DFT results

[DD-RSH-CAM] tetragonal rutile tin dioxide, substitutional Ge impurity at the Sn site (Ge_Sn) (remark: the carriers may be the host's own; a charge may not be stable): maximum stable charge state = 2 e
[r²SCAN with HSE06 band edges] sinoite (disilicon dinitride oxide), substitutional S impurity at the N site (S_N) (remark: this method missed its lab check): maximum stable charge state = 1 e, lowest charge state that is stable = -3 e
[r²SCAN with HSE06 band edges] beta-molybdenum disilicide (P6₂22), substitutional As impurity at the Si site (As_Si) (remark: a further charge may be stable; this method missed its lab check): maximum stable charge state = 1 e, lowest charge state that is stable = 0.00 e
[r²SCAN with HSE06 band edges] monoclinic gallium oxide, substitutional As impurity at the O site (As_O), at the 4i position with 3 Ga nearest neighbours at 1.87 Å on average (remark: a further charge may be stable; this method missed its lab check): maximum stable charge state = 5 e, lowest charge state that is stable = -1 e
[DFT-HSE06] 4H-silicon carbide, substitutional Co impurity at the C site (Co_C), at the 2a Wyckoff position with 4 Si nearest neighbours, average distance 1.89 Å (remark: this method missed its lab check): maximum stable charge state = 2 e, lowest charge state that is stable = -1 e
[r²SCAN with HSE06 band edges] monoclinic hafnium oxide (P2₁/c), Co interstitial (Coᵢ) (remark: a lower state may be missing; a charge may not be stable; the carriers may be the host's own; a further charge may be stable): maximum stable charge state = 4 e
[DD-RSH-CAM] alpha-silicon nitride (P31c), substitutional Ag impurity at the Si site (Ag_Si), at the 6c position, 4 × N at ⟨d⟩ = 1.74 Å: maximum stable charge state = 1 e, lowest charge state that is stable = -3 e
[r²SCAN with HSE06 band edges] monoclinic ZrO2 (P21/c), Sb on Zr's site (remark: this method missed its lab check): maximum stable charge state = 1 e, lowest charge state that is stable = -1 e
[r²SCAN with HSE06 band edges] periclase (magnesium oxide), substitutional Br impurity at the O site (Br_O) (remark: a further charge may be stable; this method missed its lab check): maximum stable charge state = 1 e, lowest charge state that is stable = 0.00 e
[DD-RSH-CAM] alpha-germanium telluride, C interstitial (Cᵢ) (remark: a lower state may be missing; this method missed its lab check): maximum stable charge state = 0.00 e, lowest charge state that is stable = -2 e
[DFT-HSE06] zinc-blende InSb (F-43m), Sn on Sb's site (remark: this method missed its lab check): maximum stable charge state = 0.00 e, lowest charge state that is stable = -1 e
[DFT-HSE06] α-SnO (P4/nmm), Zr on Sn's site (remark: a charge may not be stable; a further charge may be stable; this method missed its lab check): maximum stable charge state = 1 e
[DFT-HSE06] ordered In₀.₇₅Al₀.₂₅As (P-43m), substitutional Fe impurity at the In site (Fe_In), chemically ordered alloy (remark: this method missed its lab check): maximum stable charge state = 0.00 e, lowest charge state that is stable = -1 e
[r²SCAN+rVV10 with HSE06 band edges] zinc blende aluminum antimonide, N interstitial (Nᵢ) (remark: a lower state may be missing): maximum stable charge state = 1 e, lowest charge state that is stable = -3 e
[DFT-HSE06] 1T-SnSe₂ (monolayer, free-standing), defect: V_Se: highest stable charge state = 2 e, stable charge state, min. = 0.00 e
[r²SCAN with HSE06 band edges] zinc blende gallium arsenide (F-43m), substitutional H impurity at the As site (H_As) (remark: a further charge may be stable): maximum stable charge state = 2 e, lowest charge state that is stable = -2 e
[r²SCAN+rVV10 with HSE06 band edges] wurtzite cadmium selenide, Co interstitial (Coᵢ) (remark: a lower state may be missing; a further charge may be stable): maximum stable charge state = 2 e, lowest charge state that is stable = 0.00 e
[dielectric-dependent range-separated hybrid r²SCAN] W substituting for S in free-standing monolayer 2H-MoS₂: highest stable charge state = 1 e, stable charge state, min. = -1 e
[DD-RSH-CAM] ZnTe (F-43m), interstitial P (remark: a lower state may be missing; a further charge may be stable; this method missed its lab check): maximum stable charge state = 1 e, lowest charge state that is stable = -1 e
[dielectric-dependent range-separated hybrid r²SCAN] single Ni adatom on a freestanding 1T-HfS₂ monolayer: highest stable charge state = 2 e, stable charge state, min. = -1 e
[DFT-HSE06] cubic indium oxide, Au interstitial (Auᵢ) (remark: a lower state may be missing; a further charge may be stable; a charge may not be stable; the carriers may be the host's own; this method missed its lab check): maximum stable charge state = 4 e
[DD-RSH-CAM] wurtzite GaN (P63mc), interstitial Cl (remark: a lower state may be missing; this method missed its lab check): maximum stable charge state = 1 e, lowest charge state that is stable = -1 e
[DD-RSH-CAM] indium gallium zinc oxide (R3m), substitutional Nb impurity at the Ga site (Nb_Ga) (remark: a further charge may be stable): maximum stable charge state = 2 e, lowest charge state that is stable = 0.00 e
[r²SCAN with HSE06 band edges] zinc blende cadmium sulfide (F-43m), Cl interstitial (Clᵢ) (remark: a lower state may be missing): maximum stable charge state = 1 e, lowest charge state that is stable = -1 e